First-principles data

DFT-r2SCAN gives an O atom (bonded to 2 Ga; 3.97 Å from the defect) at an O vacancy (charge 0; the missing O was bonded to 3 Ga; nearest metals Ga at 1.5 Å, Ga at 1.6 Å, Ga at 2.8 Å, Ga at 3.1 Å and Ga at 3.7 Å) in amorphous ternary oxide containing gallium and zinc in a mole ratio of 5 to 1 (remark: such values missed their lab check; a learned potential made the glass) a quadrupole coupling C_Q of ¹⁷O of 5.62 MHz and a field-gradient asymmetry η of 0.69. HSE06 on r2SCAN geometries predicts that an O atom (bonded to 4 In; 3.89 Å from the defect) at an O vacancy holding two H (charge +2; as one H on metal and a hydroxyl; the missing O was bonded to 2 In and 2 Ga; nearest metals Ga at 1.8 Å, In at 2.4 Å, Ga at 2.4 Å, In at 2.4 Å and Ga at 3.4 Å) in amorphous In-Ga oxide (In:Ga = 3:1) (remark: such values missed their lab check; a learned potential made the glass) has a quadrupole coupling C_Q of ¹⁷O of -2.12 MHz. DFT-r2SCAN gives an O atom (bonded to 3 In and 1 Zn at 2.04 to 2.32 Å) in non-crystalline In–Ga–Zn oxide with [In]:[Ga]:[Zn] = 2:1:3 (defect-free, melt-quenched sample 7) (remark: such values missed their lab check; a learned potential made the glass) a quadrupole coupling C_Q of ¹⁷O of 3.63 MHz and a field-gradient asymmetry η of 0.62. DFT-r2SCAN predicts that an O atom (bonded to 1 In, 2 Ga and 1 Zn at 1.92 to 2.28 Å) in amorphous InGaZnO4 (cooled at 3 K/ps) (defect-free, quenched sample 6) (remark: such values missed their lab check; a learned potential made the glass) has a quadrupole coupling C_Q of ¹⁷O of 2.71 MHz and a field-gradient asymmetry η of 0.12. LAK on r2SCAN geometries gives an O atom (bonded to 3 Ga; 2.75 Å from the defect) at an O vacancy (charge 0; the missing O was bonded to 3 Ga; nearest metals Ga at 1.5 Å, Ga at 1.8 Å, Ga at 2.4 Å, Ga at 2.9 Å and In at 3.6 Å) in amorphous In-Ga oxide (In:Ga = 1:5) (remark: such values missed their lab check; a learned potential made the glass) a quadrupole coupling C_Q of ¹⁷O of 4.83 MHz. DFT-r2SCAN predicts that an O atom (bonded to 4 Zn; 2.47 Å from the defect) at an O vacancy (charge +2; the missing O was bonded to 1 Ga and 2 Zn; nearest metals Zn at 2.0 Å, Ga at 2.0 Å, Zn at 2.2 Å, Ga at 3.2 Å and Zn at 3.2 Å) in amorphous ternary oxide containing gallium and zinc in a mole ratio of 1 to 2 (remark: such values missed their lab check; a learned potential made the glass; includes a lasting rearrangement of the glass) has a quadrupole coupling C_Q of ¹⁷O of 4.43 MHz and a field-gradient asymmetry η of 0.17. HSE06 on r2SCAN geometries predicts that an O atom (bonded to 2 In and 2 Ga at 1.85 to 2.29 Å) in amorphous ternary oxide containing indium and gallium in a mole ratio of 2 to 1 (defect-free, melt-quenched sample 4) (remark: such values missed their lab check; a learned potential made the glass) has a quadrupole coupling C_Q of ¹⁷O of -2.57 MHz. LAK on r2SCAN geometries predicts that an O atom (bonded to 2 Ga and 2 Zn; 3.42 Å from the defect) at interstitial H (charge +1; as a hydroxyl; nearest metals Zn at 2.3 Å, Ga at 2.5 Å, Ga at 2.6 Å, Zn at 2.7 Å and Ga at 3.1 Å) in non-crystalline In–Ga–Zn oxide with [In]:[Ga]:[Zn] = 1:3:6 (remark: such values missed their lab check; a learned potential made the glass) has a quadrupole coupling C_Q of ¹⁷O of -2.18 MHz. LAK on r2SCAN geometries gives an O atom (bonded to 4 In; to 3 In without the defect; 3.42 Å from the defect) at an O vacancy (charge +2; the missing O was bonded to 3 In and 1 Ga; nearest metals In at 2.4 Å, In at 2.4 Å, Ga at 2.5 Å, In at 2.6 Å and Ga at 3.1 Å) in amorphous ternary oxide containing indium and gallium in a mole ratio of 1 to 1 (remark: such values missed their lab check; a learned potential made the glass; includes a lasting rearrangement of the glass) a quadrupole coupling C_Q of ¹⁷O of 1.48 MHz. HSE06 on r2SCAN geometries gives an O atom (bonded to 3 In and 1 Ga; 3.69 Å from the defect) at an O vacancy (charge +2; the missing O was bonded to 1 In, 2 Ga and 1 Zn; nearest metals In at 2.4 Å, Ga at 2.5 Å, Zn at 2.7 Å, Ga at 2.8 Å and Zn at 3.2 Å) in non-crystalline In–Ga–Zn oxide with [In]:[Ga]:[Zn] = 1:4:1 (remark: such values missed their lab check; a learned potential made the glass; includes a lasting rearrangement of the glass) a quadrupole coupling C_Q of ¹⁷O of 3.16 MHz. LAK on r2SCAN geometries predicts that an O atom (bonded to 2 In and 1 Zn; 2.43 Å from the defect) at an O vacancy holding two H (charge +2; as one H on metal and a hydroxyl; the missing O was bonded to 2 In and 1 Ga; nearest metals Ga at 1.8 Å, In at 2.1 Å, In at 2.5 Å, Ga at 2.9 Å and Zn at 3.1 Å) in non-crystalline In–Ga–Zn oxide with [In]:[Ga]:[Zn] = 2:3:1 (remark: such values missed their lab check; a learned potential made the glass) has a quadrupole coupling C_Q of ¹⁷O of 5.06 MHz. HSE06 on r2SCAN geometries predicts that an O atom (bonded to 2 In and 1 Ga at 1.90 to 2.20 Å) in non-crystalline In–Ga–Zn oxide with [In]:[Ga]:[Zn] = 3:2:1 (defect-free, melt-quenched sample 7) (remark: such values missed their lab check; a learned potential made the glass; the sign means little, as η is near 1) has a quadrupole coupling C_Q of ¹⁷O of 5.43 MHz. HSE06 on r2SCAN geometries gives an O atom (bonded to 4 In at 2.14 to 2.34 Å) in amorphous ternary oxide containing indium and zinc in a mole ratio of 2 to 1 (defect-free, melt-quenched sample 5) (remark: such values missed their lab check; a learned potential made the glass) a quadrupole coupling C_Q of ¹⁷O of 2.59 MHz. LAK on r2SCAN geometries predicts that an O atom (bonded to 4 Zn; 3.08 Å from the defect) at an O vacancy (charge 0; the missing O was bonded to 1 Ga and 3 Zn; nearest metals Zn at 1.5 Å, Zn at 1.6 Å, Zn at 1.6 Å, Ga at 2.6 Å and Zn at 3.2 Å) in amorphous ternary oxide containing gallium and zinc in a mole ratio of 1 to 5 (remark: such values missed their lab check; a learned potential made the glass) has a quadrupole coupling C_Q of ¹⁷O of -1.73 MHz. LAK on r2SCAN geometries gives an O atom (bonded to 3 In and 1 Zn; 2.51 Å from the defect) at an O vacancy holding one H (charge -1; as H on metal; the missing O was bonded to 3 In and 1 Zn; nearest metals In at 2.0 Å, Zn at 2.2 Å, In at 2.3 Å, In at 2.3 Å and Ga at 3.0 Å) in non-crystalline In–Ga–Zn oxide with [In]:[Ga]:[Zn] = 3:1:1 (remark: such values missed their lab check; a learned potential made the glass; it may ionize in a larger cell; metals trap two of the electrons, and in HSE06 such forms are almost never as stable as charge +1; includes a lasting rearrangement of the glass) a quadrupole coupling C_Q of ¹⁷O of -2.60 MHz. LAK on r2SCAN geometries gives an O atom (bonded to 2 In and 1 Ga; 2.94 Å from the defect) at interstitial H (charge -1; as H on metal; nearest metals Ga at 1.7 Å, In at 2.1 Å, Ga at 2.5 Å, Ga at 3.1 Å and Ga at 3.4 Å) in amorphous In-Ga oxide (In:Ga = 1:2) (remark: such values missed their lab check; a learned potential made the glass; usually not the lowest form at this charge) a quadrupole coupling C_Q of ¹⁷O of 3.67 MHz.